DFT results

When La3Ge7 (Cmmm) is calculated with DFT (PBEsol), the unit-cell parameter a is 4.159 Å, the lattice parameter b is 25.19 Å, the cell parameter along the c axis is 4.308 Å, the calculated density is 6.807 g/cm^3 and the mean NN distance is 2.931 Å.